{"formula": "bare TiN(100)", "case": "reaction [CH3O3S]* + Mo(CO)6 → [CH3O3S]Mo(CO)5* + CO at a full inhibitor layer of methanesulfonic acid (bound by MeSO3H → CH3SO3* + ½ H2; 5.6 per nm²), less one molecule per cell,, 1.78 nm² cell, gas at 10 Pa", "xc": "transition-state theory on optB88-vdW//r2SCAN+rVV10", "remark": "not checked against measurements; with estimated vibrations", "base-10 logarithm of the per-site net rate in s⁻¹ at 150 °C, assuming no competing reactions": -7.2, "base-10 logarithm of the per-site net rate in s⁻¹ at 250 °C, assuming no competing reactions": -6.2, "base-10 logarithm of the per-site net rate in s⁻¹ at 350 °C, assuming no competing reactions": -5.5}
{"formula": "clean Ru(0001)", "case": "reaction [C4H9S]* + CCTBA → [C4H9S]Co2(CO)5(C6H10)* + CO (CCTBA = dicobalt hexacarbonyl tert-butylacetylene) at a full inhibitor layer of butanethiol (bound by BuSH → C4H9S* + ½ H2; 5.7 per nm²), 1.57 nm² supercell, gas pressure 10 Pa", "xc": "transition-state theory on r2SCAN+rVV10", "remark": "not checked against measurements; from a constrained structure, not a true saddle; the final products' energy is unknown; with estimated vibrations", "base-10 logarithm of the per-site net rate in s⁻¹ at 150 °C, assuming no competing reactions": -84.9, "base-10 logarithm of the per-site net rate in s⁻¹ at 250 °C, assuming no competing reactions": -69.8, "base-10 logarithm of the per-site net rate in s⁻¹ at 350 °C, assuming no competing reactions": -59.4}
{"formula": "bare W(110)", "case": "reaction [C4H9S]* + Hf(NEtMe)4 → NEtMe* + [C4H9S]Hf(NEtMe)3 (Hf(NEtMe)4 = tetrakis(ethylmethylamido)hafnium) at a full inhibitor layer of butanethiol (bound by BuSH → C4H9S* + ½ H2; 6.1 per nm²), less one molecule per cell,, 1.48 nm² cell, gas at 10 Pa", "xc": "transition-state theory on r2SCAN+rVV10", "remark": "not checked against measurements; from a constrained structure, not a true saddle; the final products' energy is unknown; the reference layer relaxed to a lower form; with estimated vibrations", "base-10 logarithm of the per-site net rate in s⁻¹ at 150 °C, assuming no competing reactions": -88.7, "base-10 logarithm of the per-site net rate in s⁻¹ at 250 °C, assuming no competing reactions": -73.1, "base-10 logarithm of the per-site net rate in s⁻¹ at 350 °C, assuming no competing reactions": -62.5}
{"formula": "methylated amorphous SiO2 (a model of SiOCH), with 2.8 Si-CH3 and 1.4 OH per nm², carrying the product of O-H* + Mo(cht)(CO)3 → O-Mo(CO)3(cht·H)*", "case": "reaction Mo(CO)3(cht·H)* + H2 → MoH(CO)3(cht·H)* + H* (with that H on an atom that held the fragment), 1.45 nm² supercell, gas pressure 10 Pa", "xc": "transition-state theory on rev-vdW-DF2//r2SCAN+rVV10", "remark": "not checked against measurements; a by-product's leaving isn't counted; a higher saddle may lie on the way; a product has no bond to the surface, and might desorb; one patch of a glass that a learned potential made; other bonds change too; the precursor's own reaction is doubtful; the product can fall back, so it assumes a further step that takes 1 s; the slab may have a lower form; with estimated vibrations", "base-10 logarithm of the per-site net rate in s⁻¹ at 150 °C, assuming no competing reactions": -15.4, "base-10 logarithm of the per-site net rate in s⁻¹ at 250 °C, assuming no competing reactions": -14.7, "base-10 logarithm of the per-site net rate in s⁻¹ at 350 °C, assuming no competing reactions": -14.3, "base-10 logarithm of the per-site net rate in s⁻¹ at 450 °C, assuming no competing reactions": -14.0}
{"formula": "surface-hydroxylated (-111)-oriented monoclinic HfO2 carrying 2.3 terminally bound and 2.3 bridged OH per nm²", "case": "reaction BuSH → SBu* + H* (by S-H scission; BuSH = butanethiol), 1.31 nm² supercell, gas pressure 10 Pa", "xc": "transition-state theory on optB88-vdW//r2SCAN+rVV10", "remark": "r2SCAN+rVV10 missed its lab check on sticking probabilities; the product can fall back, so it assumes a further step that takes 1 s; with estimated vibrations", "base-10 logarithm of the per-site net rate in s⁻¹ at 150 °C, assuming no competing reactions": -1.6, "base-10 logarithm of the per-site net rate in s⁻¹ at 250 °C, assuming no competing reactions": -3.7, "base-10 logarithm of the per-site net rate in s⁻¹ at 350 °C, assuming no competing reactions": -5.4, "base-10 logarithm of the per-site net rate in s⁻¹ at 450 °C, assuming no competing reactions": -6.6}
{"formula": "clean Cu(111)", "case": "reaction NiCp2 → C10H9Ni* + H* (by C-H scission; NiCp2 = bis(cyclopentadienyl)nickel) at a full inhibitor layer of aniline (bound by aniline → C6H6N* + ½ H2; 5.4 per nm²), less one molecule per cell,, 1.48 nm² supercell, gas pressure 10 Pa", "xc": "transition-state theory on r2SCAN+rVV10", "remark": "not checked against measurements; assumes that the H is carried off; with estimated vibrations", "base-10 logarithm of the per-site net rate in s⁻¹ at 150 °C, assuming no competing reactions": -26.9, "base-10 logarithm of the per-site net rate in s⁻¹ at 250 °C, assuming no competing reactions": -21.7, "base-10 logarithm of the per-site net rate in s⁻¹ at 350 °C, assuming no competing reactions": -18.1}
{"formula": "clean Mo(110)", "case": "reaction MoCl5 → MoCl5* (between the inhibitors) at a full inhibitor layer of hexanethiol (bound by HexSH → C6H13S* + ½ H2; 5.9 per nm²), less one molecule per cell,, 1.54 nm² supercell, gas pressure 10 Pa", "xc": "transition-state theory on rev-vdW-DF2//r2SCAN+rVV10", "remark": "not checked against measurements; from a constrained structure, not a true saddle; its electronic state is in doubt; the adsorbed precursor is ionized, so this holds only at about one per cell; the inhibitors move aside, over an unknown barrier; the reference layer relaxed to a lower form; the top may be a constrained point on the way into the layer; with estimated vibrations", "base-10 logarithm of the per-site net rate in s⁻¹ at 250 °C, assuming no competing reactions": 3.8, "base-10 logarithm of the per-site net rate in s⁻¹ at 400 °C, assuming no competing reactions": 3.0, "base-10 logarithm of the per-site net rate in s⁻¹ at 550 °C, assuming no competing reactions": 2.4}
{"formula": "amorphous Al2O3 film surface with an areal OH density of 7.2/nm²", "case": "reaction [C6H6N]* + WOCl4 → Cl* + [C6H6N]WOCl3 at a full inhibitor layer of aniline (bound by aniline + OH* → C6H6N* + H2O; 4.5 per nm²), 1.11 nm² supercell, gas pressure 10 Pa", "xc": "transition-state theory on optB88-vdW//r2SCAN+rVV10", "remark": "not checked against measurements; from a constrained structure, not a true saddle; one patch of a glass that a learned potential made; the constraint may raise the top; the slab has a lower form; with estimated vibrations", "base-10 logarithm of the per-site net rate in s⁻¹ at 250 °C, assuming no competing reactions": -17.7, "base-10 logarithm of the per-site net rate in s⁻¹ at 400 °C, assuming no competing reactions": -13.8, "base-10 logarithm of the per-site net rate in s⁻¹ at 550 °C, assuming no competing reactions": -11.3}